First-principles data

Crystal, System, Theory, Remark, log10 k_des(200 °C) in s⁻¹, log10 k_des(300 °C) in s⁻¹, log10 k_des(400 °C) in s⁻¹
AlHF₂/Mo(110), -, detailed balance with unit sticking on rev-vdW-DF2, this method missed its lab check on binding energies; a bond is so stretched that an adsorbate may be little more than its pieces, -8.9, -4.5, -1.5
Si2H6 adsorbed on Co/Si-terminated CoSi(100), -, detailed balance with unit sticking on RPBE//rev-vdW-DF2, "the same calculation in rev-vdW-DF2 missed its lab check on binding energies; some starts fell apart, so it may be short-lived", 3.3, 5.6, 7.3
HCHO on Al/Co-terminated CoAl(110), -, detailed balance with unit sticking on RPBE//rev-vdW-DF2, the same calculation in rev-vdW-DF2 missed its lab check on binding energies, 8.4, 10.0, 11.1
CH₃NHCHCH₂/Ru(0001), -, detailed balance with unit sticking on RPBE//rev-vdW-DF2, the same calculation in rev-vdW-DF2 missed its lab check on binding energies, 11.3, 12.6, 13.4
CH₄ adspecies on the Si termination of NiSi₂(111), -, detailed balance with unit sticking on rev-vdW-DF2, this method missed its lab check on binding energies, 11.3, 11.3, 11.3
SiBr4 adsorbed on Si/Ti-terminated C54-TiSi2(131) (axes a < b < c), -, detailed balance with unit sticking on rev-vdW-DF2, "this method missed its lab check on binding energies; a pose with a barely broken bond is lower; some starts fell apart, so it may be short-lived", 5.9, 7.5, 8.6
Al(CH₃)Cl₂ on Al/Rh-terminated RhAl(110), -, detailed balance with unit sticking on rev-vdW-DF2, "this method missed its lab check on binding energies; some starts fell apart, so it may be short-lived", -1.9, 1.3, 3.5
Al(CH3CH(CH2)CH3)2(EtCp) adsorbed on Al/Ir-terminated IrAl(110), -, detailed balance with unit sticking on optB88-vdW//rev-vdW-DF2, the same calculation in rev-vdW-DF2 missed its lab check on binding energies, -11.5, -5.7, -1.7
adsorbed SiH₂I₂ on silicon-terminated MoSi₂(10-11) (hexagonal polymorph), -, detailed balance with unit sticking on optB88-vdW//rev-vdW-DF2, the same calculation in rev-vdW-DF2 missed its lab check on binding energies, 9.6, 10.7, 11.5
CH₂CCH₂/Ir(211), -, detailed balance with unit sticking on r2SCAN+rVV10//rev-vdW-DF2, the same calculation in rev-vdW-DF2 missed its lab check on binding energies, -16.8, -10.8, -6.5
NO adsorbed on the Si-terminated (112) surface of tetragonal WSi₂, -, detailed balance with unit sticking on rev-vdW-DF2, this method missed its lab check on binding energies; the surface itself rearranges, -10.5, -5.7, -2.3
CH₄ on Co/Si-terminated CoSi₂(110), -, detailed balance with unit sticking on optB88-vdW//rev-vdW-DF2, the same calculation in rev-vdW-DF2 missed its lab check on binding energies, 10.8, 11.0, 11.1
CH₂CHCCH on a NiSi(010) surface terminated by both Ni and Si atoms (indexed with b < a < c), -, detailed balance with unit sticking on rev-vdW-DF2, this method missed its lab check on binding energies, -16.7, -10.3, -5.9
"SiBr₂Cl₂/TiSi(210) (Si termination, lattice parameters b < c < a)", -, detailed balance with unit sticking on rev-vdW-DF2, this method missed its lab check on binding energies, 9.8, 11.0, 11.8
SiF₃CH₃ adsorbed on CsCl-type RuSi(110) with Ru/Si termination, -, detailed balance with unit sticking on rev-vdW-DF2, this method missed its lab check on binding energies, 13.0, 13.3, 13.5
CH₃CHNH/Rh(111), -, detailed balance with unit sticking on rev-vdW-DF2, this method missed its lab check on binding energies, 1.2, 4.1, 6.1
Al(C₂H₅)Cl₂ on Al/Ni-terminated NiAl(110), -, detailed balance with unit sticking on RPBE//rev-vdW-DF2, the same calculation in rev-vdW-DF2 missed its lab check on binding energies, 11.7, 12.7, 13.3
CH3F adsorbed on Co(0001), -, detailed balance with unit sticking on rev-vdW-DF2, this method missed its lab check on binding energies, 12.4, 12.6, 12.7
H₂O(ads) on PtSi(011) (b < a < c setting) with outermost Si layer, -, detailed balance with unit sticking on rev-vdW-DF2, this method missed its lab check on binding energies, 10.4, 11.2, 11.7
SiI4 adsorbed on Si-terminated Mo3Si(110), -, detailed balance with unit sticking on r2SCAN+rVV10//rev-vdW-DF2, "the same calculation in rev-vdW-DF2 missed its lab check on binding energies; some starts fell apart, so it may be short-lived", -8.3, -3.9, -0.9
SiI2 adsorbed on Si-terminated NbSi2(10-12), -, detailed balance with unit sticking on optB88-vdW//rev-vdW-DF2, "the same calculation in rev-vdW-DF2 missed its lab check on binding energies; the surface itself rearranges; some starts fell apart, so it may be short-lived", -6.3, -2.2, 0.6
Zn(Me-amd)(C2H5) adsorbed on Ni(111), "Me-amd: N,N'-dimethylacetamidinate", detailed balance with unit sticking on optB88-vdW//rev-vdW-DF2, "the same calculation in rev-vdW-DF2 missed its lab check on binding energies; some starts fell apart, so it may be short-lived", -6.5, -1.7, 1.6
C₆H₆/Cu(111), -, detailed balance with unit sticking on rev-vdW-DF2, this method missed its lab check on binding energies, 9.5, 10.4, 11.0
AlH2(N(CH3)2) adsorbed on Al-terminated RuAl(100), -, detailed balance with unit sticking on optB88-vdW//rev-vdW-DF2, the same calculation in rev-vdW-DF2 missed its lab check on binding energies, -9.8, -4.9, -1.5